## TaWGeSi₃ [P4mm]
r2SCAN results
volume per atom: 14.3 A^3/atom